First-principles data

r2SCAN gives a (100) slab of KTP-type AgTiO(PO₄) an ionization potential of 7.6 eV.

r2SCANh gives Hg₁₆Cd₁₆O₃₁S (Cm) a formation energy from the elements of -0.8 eV per atom.

r2SCAN predicts that the (010) intermetallic CaMg₂Pt surface (Cmcm) has an energy of hydrogen adsorption with the regularized-restored SCAN (r²SCAN) functional of -0.39 eV, a r2SCAN-calculated adsorption energy E_ads for CO of -1.051 eV and a difference in adsorption energy (H minus CO) at the r2SCAN level of 0.66 eV.

r2SCAN0 predicts that ordered Hf₀.₈₇₅Ti₀.₁₂₅O₂ (F4̄3m) (non-spin-polarized) has a formation energy from the elements of -3.8 eV per atom.

r2SCAN predicts that intermetallic Sc₂OsPt (Fm3̄m) has a shear modulus G of 73 GPa and an E of 191 GPa.

r2SCAN gives a neutral missing vanadium atom (Va_V) in V₂SiO₅ (Fddd) a change in net magnetic moment per vacancy of 0.97 Bohr magnetons.

r2SCAN predicts that intermetallic WIr₂ (Cmcm) has a formation energy from the elements of -0.3 eV per atom.

r2SCAN predicts that intermetallic Fe₁₃Co₂ (C2/m) has a magnetic moment per atom of 2.5 Bohr magnetons per atom.

r2SCAN+rVV10 gives Y6UO12 (R-3) a magnetic moment per atom of 0.0 Bohr magnetons per atom.

r2SCAN+U, scaled to measurement predicts that ZnSO4 (I-4) has an Eem(Mn²⁺) from r²SCAN+U of 2.35 eV.

r2SCAN gives the (105) ScZn₈Si₇Sb₁₆ surface (I4̄) a surface energy of 0.6 J/m^2.

r2SCAN predicts that MgFe₆Ge₆ (magnesium iron germanide) (P6/mmm) has a shear modulus G of 75 GPa and an E of 187 GPa.